First-principles data

formula; symmetry; system; functional; remark; surface energy [J/m2]; experimental value
ZrO2; P42/nmc; (100) surface, 7.2 Å film; DFT-PBE; doubtful: it includes the strain energy of another functional's geometry; 0.97; ZrO2 (tetragonal, P42/nmc): mean surface energy 0.9 J/m² (nanostructure, surface enthalpy, nanocrystalline samples, area from XRD crystallite size, oxide melt solution calorimetry)
CoPtGeSi; P21; (100) surface, 4.8 Å film; PET-OMat-S (machine-learned potential); -; 0.69; -
ordered Sn0.5Ge0.5O2(001) surface; P21/c, #14; 7.4 Å film; DFT-PBEsol; -; 1.50; -
Ni2Ge; P63/mmc; (10-10) surface, 13.8 Å film; PET-OMat-S (machine-learned potential); -; 1.60; -